First-principles data

crystal & space group & case & method & remark & result \\
\hline
amorphous Ga-Zn oxide (Ga:Zn = 1:1) & - & O atom (bonded to 1 Ga and 2 Zn; 3.14 Å from the defect) at an O vacancy holding two H (charge +2; as one H on metal and a hydroxyl; the missing O was bonded to 1 Ga and 2 Zn; nearest metals Ga at 1.7 Å, Zn at 2.1 Å, Zn at 2.1 Å, Zn at 2.9 Å and Zn at 3.8 Å) & r²SCAN & such values missed their lab check; a learned potential made the glass & oxygen-17 quadrupolar coupling C_Q 3.71 MHz; EFG tensor asymmetry 0.48 \\
reaction Ni(iPr-dad)2* → Ni(iPr-dad)* + iPr-dad* on Ni/Si-terminated NiSi(111) precovered with 3.9 Cl per nm² & - & 1.54 nm² cell, iPr-dad: 1,4-diisopropyl-1,4-diazabutadiene & optB88-vdW//rev-vdW-DF2 & the same calculation in rev-vdW-DF2 missed its lab check on clean surfaces' barriers; the search may have missed a lower arrangement of the layer & E$_a$,app (from the gas-phase reactant) -0.06 eV \\
gaseous Pt(CO)2(NMe3) & - & name: dicarbonyl(trimethylamine)platinum & B2GP-PLYP-D3(BJ)//ωB97X-D3(BJ) & not checked against measurements & vertical IE 8.18 eV; adiabatic ionisation energy 7.30 eV; EA_ad (anion is a loosely bound fragment complex) 0.38 eV; vertical detachment energy (VDE) of the anion as a loosely bound fragment complex 1.07 eV \\
a-GaZnO (Ga:Zn = 2:1) & - & O atom (bonded to 2 Ga and 2 Zn; 2.82 Å from the defect) at an O vacancy (charge +2; the missing O was bonded to 2 Ga and 1 Zn; nearest metals Zn at 2.4 Å, Ga at 2.5 Å, Ga at 2.8 Å, Ga at 2.9 Å and Zn at 3.3 Å) & HSE06 on r2SCAN geometries & such values missed their lab check; a learned potential made the glass & oxygen-17 quadrupolar coupling C_Q -2.37 MHz \\
reaction SiH$_2$Cl$_2$* → SiH$_2$Cl* + Cl* on Si-terminated tetragonal WSi$_2$(112) precovered with 4.8 CH$_3$ per nm² & - & lateral cell area: 1.24 nm² & harmonic transition-state theory on r2SCAN+rVV10//rev-vdW-DF2 & the same calculation in rev-vdW-DF2 missed its lab check on clean surfaces' barriers; the surface itself rearranges; the layer rearranges into a higher form than its reference, and a lower one may exist; the barrier may be too high, as the path starts above the reactants' lowest state & log10(k$_{rev}$/s⁻¹) at 300 °C, per site at unit coverages 1.4 \\
adsorbate-free Ru(0001) & - & O atom (bonded to C and Si, and to Ru of the surface; one of 2 alike) of intact adsorbed Si(nPr)(OMe)3, surface coverage 0.63 nm⁻² & RPBE ΔSCF on r2SCAN+rVV10 geometries & its lab check passed, but had no case like this & O 1s core-level binding energy (CLBE, Fermi-level reference, aligned to one measured peak) 532.85 eV \\
reactant adduct in the vapor-phase ligand-exchange step Sn(CH$_3$)$_3$Cl + Al(CH$_3$)$_3$ → Sn(CH$_3$)$_4$ + Al(CH$_3$)$_2$Cl & - & multiplicity: singlet & ωB97X-D3(BJ) & - & aluminum–chlorine distance for the bond that the reaction forms 2.49 angstrom; Mayer bond order (MBO) of the Al–Cl bond created during the reaction 0.36 \\
amorphous In-Ga oxide (In:Ga = 3:1) & - & O atom (bonded to 3 In; to 2 In and 1 Ga without the defect; 3.06 Å from the defect) at interstitial H (charge +1; as a hydroxyl; nearest metals In at 2.4 Å, In at 2.6 Å, Ga at 2.8 Å, In at 2.8 Å and In at 3.0 Å) & HSE06 on r2SCAN geometries & such values missed their lab check; a learned potential made the glass; includes a lasting rearrangement of the glass & oxygen-17 quadrupolar coupling C_Q 5.17 MHz \\
a 4-atom Mn cluster on θ-TaN(0001), with a full layer of NH in the places of the next N & - & unreacted with the surface & PBEsol & the same calculation in r2SCAN+rVV10 missed its lab check; rests on an intact structure that is metastable against reacting with the surface; an idealized termination & flat-lying to heaped or upright conversion energy -0.49 eV \\
orthorhombic Hf$_{0.5}$Zr$_{0.5}$O$_2$ sandwiched between two TiN(111) electrodes & - & Zr atom (bonded to 6 O at 2.07 to 2.31 Å and 1 F at 2.16 Å; bonded to the added F; 2.8 Å into the orthorhombic Hf0.5Zr0.5O2 from the electrode's outer plane that the polarization points towards) at interstitial F (1.1 Å outside the electrode's outer plane that the polarization points towards) in a stack & PBEsol ΔSCF on r2SCAN geometries & atoms' shifts narrowly missed their lab check; one small model of the interface; the stack's own moments are left out; without the defect, a final state screened by an electron from the metal, up to 1 eV under the poorly screened one; a final state screened by an electron from the metal, up to 1 eV under the poorly screened one & E$_B$(Zr 3d, with defect) − E$_B$(Zr 3d, same atom without defect) 0.43 eV; initial-state term of ΔE$_B$(Zr 3d) relative to the same atom in the defect-free model 0.45 eV; final-state term of ΔE$_B$(Zr 3d) relative to the same atom in the defect-free model -0.02 eV \\
hexagonal lanthanum sesquioxide & P-3m1 & Si–O defect pair (Si$_{\mathrm{La}}$–O$_{\mathrm{i}}$), charge +2, spin 1/2, about Cs symmetry, nucleus: O with 1 O at 1.32 Å and 5 La at 2.58 to 3.20 Å, 1.32 Å from the atom with the most spin & HSE06 & - & atomic p spin population ρ$_p$ (PAW sphere) 0.293 electrons \\
(101)-oriented alpha-cristobalite SiO$_2$ with 4.9 Q3 Si-OH surface sites per nm² & - & band of the O-H stretch of OH bonded to Hf (the highest in wavenumber of 3 such; one mode per cell) at the reacting site before the step Hf-O-H* + Hf(NMe2)4 → Hf-O-Hf(NMe2)3* + HNMe2 (earlier: HfCl4 binds at O-H and loses Cl as HCl, then H2O replaces the grafted group's Cl with OH, releasing HCl (three times)), A$_{cell}$ = 1.6 nm² & rev-vdW-DF2 & - & ⟨d⟩ of the stretching bonds 0.964 angstrom \\